{"formula": "AlN", "case": "Ge_Al–Be_Al, charge-state-specific ground-state geometry", "xc": "r2SCAN", "remark": "not checked against measurements", "lowest principal value of the elastic dipole tensor for q = +1, EF = E_VBM (positive = expansive) [eV]": -6.6, "middle eigenvalue of the elastic dipole tensor, charge state +1, EF at the valence band maximum (positive for lattice expansion) [eV]": -6.2, "elastic dipole tensor, max. principal value (q = +1, EF at VBM, > 0 for expansion) [eV]": 5.8}
{"formula": "bare GaN(10-10)", "case": "Cl atom (in Cl2HSi; bonded to Si, and to Ga of the surface) of reacted SiHCl3 (split into Cl2HSi (on Ga and N) and Cl (on Ga)), coverage 1.01 per nm²", "xc": "r2SCAN on r2SCAN+rVV10 geometries", "remark": "other products may be lower", "net Bader charge of the chlorine atom in the ground state [e]": -0.71, "Bader atomic charge q(Cl) in the core-hole final state, hole charge counted [e]": -0.01, "gain in QTAIM electron population of the adsorbate due to the core hole (exaggerates the charge transfer)": 0.22}
{"formula": "amorphous InGaZnO₄ with 6.9 OH/nm²", "case": "band of the O-H stretch of hydrogen-bonded OH bonded to Ga and In (the lower in wavenumber of 2 such; one mode per cell) at the reacting site after the step O-H* + WF6 → O-WF5* + HF, 1.2 nm² surface cell", "xc": "r2SCAN+rVV10", "remark": "such values missed their lab check in r2SCAN+rVV10; one small patch, and a learned potential made the glass; the product may have lower forms; rough for a hydrogen-bonded group", "anharmonic frequency (Morse estimate) [1/cm]": 2984}
{"formula": "hydroxylated (0001) surface of α-Al₂O₃ with a bridging OH density of 15.3 nm⁻²", "case": "reaction O-AlMeCl* + O3 → O-AlCl(CH2-OOOH)* (oxidant's insertion; following O-H* + AlMe2Cl → O-AlMeCl* + CH4; the grafted Al is bonded to one O and two OH of the surface), 1.37 nm² supercell", "xc": "transition-state theory on rev-vdW-DF2//r2SCAN+rVV10", "remark": "not checked against measurements; a barrierless path may exist; one determinant describes ozone poorly", "log10 of the rate in s⁻¹ per unoccupied site for gas-phase reactant at 1 Torr crossing the barrier at 100 °C": 1.6, "log10 of the rate in s⁻¹ per unoccupied site for gas-phase reactant at 1 Torr crossing the barrier at 200 °C": 1.7, "log10 of the rate in s⁻¹ per unoccupied site for gas-phase reactant at 1 Torr crossing the barrier at 300 °C": 1.7, "log10 of the rate in s⁻¹ per unoccupied site for gas-phase reactant at 1 Torr crossing the barrier at 400 °C": 1.8, "base-10 logarithm of the rate constant (s⁻¹) at 100 °C, with the adsorbed state as the initial state": 6.9, "base-10 logarithm of the rate constant (s⁻¹) at 200 °C, with the adsorbed state as the initial state": 8.1}